NbSn$_{2}$ (No. 140) by r2SCAN -> DOS near E$_{F}$ (about ±0.2 eV) 0.580 states/eV per atom, free-carrier plasma energy averaged over all directions 4.970 eV, basal-plane Drude plasma energy ħω_p 4.867 eV, unscreened plasma frequency along c 5.171 eV, product of resistivity and electron mean free path, averaged over directions 12.35 10⁻¹⁶ Ω m², ρ$_{0λ}$ within the basal plane 12.52 10⁻¹⁶ Ω m²
Ti$_{3}$RhNi$_{2}$ (No. 123) by HSE06 -> bulk modulus B$_{0}$ 170 GPa